At the PET-OMAD-S (machine-learned potential) level, In5Te3S2 [I4/mmm] shows a volume of 26.3 Å³ per atom.